With DFT-PBEsol, we obtain for K2Te (space group Fm-3m) (+2% uniaxial strain along [001]) a lowest optical phonon at the zone centre (negative if imaginary) of 104.0 cm⁻¹.